* CaPt₄Ga₆ in P-6m2, substitutional Pd on the Pt site (10-fold site), 1/12 substitution: r²SCAN lattice parameter a 7.424 Å, lattice parameter c 3.932 Å, mean distance between the dopant and its 10 nearest neighbours 2.793 Å, change in average atomic volume 0.019 %